crystal & symmetry & theory & remark & result \\
\hline
monoclinic SrS₃ & Pc & r2SCAN & doubtful & electron effective mass m* 0.89 mₑ \\
orthorhombic BaCo₂Sb₂ & Fmmm & LDA & doubtful & volume per atom 21.5 Å³ per atom \\